DFT results

Si2N2O (space group Cmc21), V substituting for Si, 1 in 16 by TPSS (remark: doubtful: it includes the strain energy of another functional's geometry) → energy of substitution 2.26 eV
MgSnO2 (space group Pmm2), Ge substituting for Sn (site 1 of 2), 1 in 6 by vdW-DF3-opt1 (remark: doubtful: it includes the strain energy of another functional's geometry) → energy of substitution 0.57 eV
tetragonal Ni2GaO4 (nickel gallium oxide) (space group I41/amd, no. 141), Co-for-Ni substitution, 1 in every 8 substituted by r2SCAN+rVV10 (remark: doubtful: it includes the strain energy of another functional's geometry) → energy of substitution -0.79 eV
triclinic In4GaBAs6 (space group P1, no. 1), Ge-for-B substitution, 1 in every 4 substituted by DFT (PBEsol) (remark: doubtful) → energy of substitution -1.64 eV
M-type gadolinium tantalate, Pt-for-Ta substitution, 1 in every 4 substituted by HSE06 hybrid DFT (remark: doubtful: it includes the strain energy of another functional's geometry) → energy of substitution 10.98 eV
orthorhombic ordered HfTa0.5Nb0.5Ge (space group Immm, no. 71), Ti-for-Hf substitution, 1 in every 10 substituted by HSE06 hybrid DFT (remark: doubtful: it includes the strain energy of another functional's geometry) → energy of substitution 0.51 eV
NaCl-type plutonium monophosphide, Te-for-P substitution, 1 in every 16 substituted by DFT (PBEsol) (remark: doubtful) → energy of substitution 0.62 eV
HfRh6Si4 (space group P-6m2), Ir substituting for Rh (5-fold site), 1 in 18 by DFT (PBEsol) → energy of substitution 0.30 eV